{"formula": "Sc4Rh5Zn", "sg": "No. 123", "xc": "r²SCAN", "avg. Bader charge (Sc) [e]": 1.57, "avg. Bader charge (Rh) [e]": -1.32, "avg. Bader charge (Zn) [e]": 0.33}
{"formula": "NaCa2OsO6", "sg": "No. 14", "xc": "r²SCAN", "plasma frequency ωp [eV]": 0.38, "rms band velocity at the Fermi level [×10⁵ m/s]": 0.77, "resistivity–mean free path product (ρλ) [×10⁻¹⁶ Ω m²]": 286, "lowest free-carrier plasma energy [eV]": 0.32, "maximum plasma energy ħω_p [eV]": 0.44, "resistivity × MFP along the best axis [×10⁻¹⁶ Ω m²]": 214}
{"formula": "CsCuCdCl6", "sg": "No. 149", "xc": "r2SCAN+rVV10", "nearest-neighbour Cu–Cl distance [Å]": 2.35, "nearest-neighbour Cd–Cl distance [Å]": 2.61, "nearest-neighbour Cs–Cl distance [Å]": 3.41}
{"formula": "CrSn2O5", "sg": "P-1", "xc": "r2SCAN+U", "G [GPa]": 53.8, "modulus of elasticity in tension [GPa]": 145, "Poisson ratio (ν)": 0.35, "crystal density [g/cm3]": 6.22, "modulus of hydrostatic compression [GPa]": 152, "A^U": 1.4}
{"formula": "C13H10N2O4", "sg": "No. 7", "xc": "r2SCAN+rVV10", "computed direct band gap [eV]": 2.08}
{"formula": "La6P3TeSe2", "sg": "C2/m", "xc": "r2SCAN+rVV10", "n(La 5d) per atom summed over filled states": 2.0, "n(La 4f) per atom summed over filled states": 0.2, "mean energy of the filled lanthanum 4f states measured from the Fermi level [eV]": -2.37, "n(P 3p) per atom summed over filled states": 3.8, "mean energy of the filled phosphorus 3p states measured from the Fermi level [eV]": -2.61, "n(Te 5s) per atom summed over filled states": 1.6}
{"formula": "C14H10FNO2", "sg": "P-1", "xc": "r2SCAN+rVV10 shifted to the HSE06 gap", "refractive index extrapolated to infinite wavelength": 1.81, "high-frequency dielectric constant": 3.28, "index of refraction at 589 nm": 1.86, "Δn (long-wavelength limit)": 0.309, "optical anisotropy Δn (589 nm)": 0.348, "νd": 21}
{"formula": "ordered Hf0.5Ti0.5O2", "sg": "No. 65", "xc": "r²SCAN", "Eg (r2SCAN, no SOC) [eV]": 2.54, "expt.": "Hf0.5Ti0.5O2 (orthorhombic, Pbcn): optical gap 3.42 eV (film, annealed, indirect allowed transition, XPS Hf:Ti 0.38:0.62, optical absorption)"}
{"formula": "KNaTeBr6", "sg": "No. 149", "xc": "r2SCAN shifted to the HSE06 gap + SOC", "refractive index perpendicular to the c axis at 589 nm": 2.30, "index of refraction for c-polarized light (589 nm)": 2.29}
{"formula": "C12H30CdI10N6O6", "sg": "No. 2", "xc": "r2SCAN+rVV10", "cell volume per atom [A^3/atom]": 14.5}
{"formula": "IrIn6Ge2", "sg": "No. 189", "xc": "r²SCAN", "Ir 5d PDOS at EF (states/eV/Ir atom)": 0.31, "In 5s PDOS at EF (states/eV/In atom)": 0.10, "In 5p PDOS at EF (states/eV/In atom)": 0.15, "Ge 4s PDOS at EF (states/eV/Ge atom)": 0.041, "Ge 4p PDOS at EF (states/eV/Ge atom)": 0.30}
{"formula": "KYO2", "sg": "No. 194", "xc": "r²SCAN", "density of states effective mass for electrons [m₀]": 1.7, "effective density of states for electrons at room temperature [per cm³]": 5.6e+19, "energy offset of the second conduction band from the first [eV]": 0.46, "hole effective mass mp* [m₀]": 3.5, "hole DOS effective mass [m₀]": 12, "300 K effective density of valence-band states NV [per cm³]": 1e+21}
{"formula": "C9H13NO4", "sg": "No. 4", "xc": "r2SCAN+rVV10 shifted to the HSE06 gap", "refractive index extrapolated to infinite wavelength": 1.59, "high-frequency dielectric constant": 2.52, "index of refraction at 589 nm": 1.60, "Δn (long-wavelength limit)": 0.132, "optical anisotropy Δn (589 nm)": 0.147, "νd": 49}
{"formula": "NbMnFeGe", "sg": "No. 216", "xc": "r²SCAN", "G [GPa]": 73.4, "modulus of elasticity in tension [GPa]": 189, "Poisson ratio (ν)": 0.28, "crystal density [g/cm3]": 8.40, "modulus of hydrostatic compression [GPa]": 146, "A^U": 0.68}
{"formula": "Rh2Bi3", "sg": "No. 167", "xc": "r²SCAN", "wavelength of the reflectance dip [nm]": 490, "R at the reflectance dip [%]": 52}
{"formula": "CoThI", "sg": "P-3m1", "xc": "r2SCAN+rVV10", "magnetization M [μB/atom]": 0.00}
{"formula": "ZnAl2Te3Se", "sg": "P1", "xc": "r2SCAN+rVV10 shifted to the HSE06 gap", "computed offset of the absorption onset above the band gap [eV]": 0.21, "absorption threshold for vertical transitions at α = 10 μm⁻¹ [eV]": 3.34, "α at 589 nm (direct transitions only) [per μm]": 0.00, "ideal solar conversion efficiency of a 0.5 micron thick PV cell without phonon-assisted absorption [%]": 8.6}
{"formula": "Au2SnTe3", "sg": "No. 164", "xc": "r2SCAN+rVV10", "nearest-neighbour Au–Te distance [Å]": 2.79, "nearest-neighbour Au–Sn distance [Å]": 2.91}
{"formula": "KGaBr4", "sg": "No. 161", "xc": "r2SCAN+rVV10", "zz component of the K electric-field-gradient tensor in its principal axis system [×10²¹ V/m²]": -0.95, "EFG asymmetry parameter η at the K site": 0.69, "K quadrupolar coupling constant CQ (absolute value) [MHz]": 1.38, "maximum potassium nuclear quadrupole resonance (NQR) frequency [MHz]": 0.746, "zz component of the Ga electric-field-gradient tensor in its principal axis system [×10²¹ V/m²]": -1.23, "EFG asymmetry parameter η at the Ga site": 0.93}
{"formula": "Sc6NiSb2", "sg": "No. 189", "xc": "r²SCAN", "n(Sc 3d) per atom summed over filled states": 1.9, "mean energy of the filled scandium 3d states measured from the Fermi level [eV]": -1.61, "n(Ni 3d) per atom summed over filled states": 8.8, "mean energy of the filled nickel 3d states measured from the Fermi level [eV]": -2.24, "n(Sb 5s) per atom summed over filled states": 1.6, "mean energy of the filled antimony 5s states measured from the Fermi level [eV]": -10.16}
{"formula": "K3Ba3IrO8", "sg": "R-3m", "xc": "r²SCAN", "average volume of potassium atoms by Bader partitioning [Å^3]": 20.0, "average volume of barium atoms by Bader partitioning [Å^3]": 25.3, "average volume of iridium atoms by Bader partitioning [Å^3]": 10.7, "average volume of oxygen atoms by Bader partitioning [Å^3]": 16.4}
{"formula": "CsLiCeBr5", "sg": "No. 15", "xc": "HSE06", "magnitude of the largest Ce magnetic moment within atomic spheres [μ_B]": 0.99}
{"formula": "K3Cd2PdF9", "sg": "No. 164", "xc": "HSE06", "computed energy band gap [eV]": 3.67}
{"formula": "Li2CuPuCl8", "sg": "No. 2", "xc": "r2SCAN+rVV10", "E_f [eV atom⁻¹]": -1.75}